Computed values

compound; symmetry; case; method; result
CsCl-type LaAg; -; -; r²SCAN+rVV10; "DOS within ~0.2 eV of EF 0.860 states/eV per atom; Fermi velocity averaged over the Fermi surface 5.297 10⁵ m/s"
K2HgAs; No. 194; -1% isotropic strain within the (10-10) plane; DFT (PBEsol); "DOS within ~0.2 eV of EF 0.672 states/eV per atom; strain-induced change in total energy 0.698 meV/atom; half-trace of the in-plane stress tensor (compression negative) -0.149 GPa"
RuPt2NiGe4; No. 6; -4.5% strain applied along the [010] axis; DFT (PBE); "DOS within ~0.2 eV of EF 0.486 states/eV per atom; strain-induced change in total energy 6.440 meV/atom; uniaxial tensile stress (negative in compression) -1.975 GPa"
CaGa2; P63/mmc; -; revTPSS; DOS within ~0.2 eV of EF 0.131 states/eV per atom
GeSiCSn; No. 156; -; DFT (PBEsol); DOS within ~0.2 eV of EF 0.209 states/eV per atom
CuO; No. 131; -1.2% isotropic strain within the (001) plane; WC; "DOS within ~0.2 eV of EF 0.538 states/eV per atom; Fermi velocity averaged over the Fermi surface 3.089 10⁵ m/s; strain-induced change in total energy 1.996 meV/atom; half-trace of the in-plane stress tensor (compression negative) -2.494 GPa"
VNb2TaC4; No. 160; under uniaxial strain of +1.5% in the [0001] direction, other dimensions fixed; DFT (PBE); "DOS within ~0.2 eV of EF 0.414 states/eV per atom; strain-induced change in total energy 3.764 meV/atom; uniaxial tensile stress (negative in compression) 7.740 GPa"
δ′-NbN; No. 194; P63/mmc starting geometry (form 2); DFT (LDA); "DOS within ~0.2 eV of EF 0.207 states/eV per atom; Fermi velocity averaged over the Fermi surface 4.586 10⁵ m/s"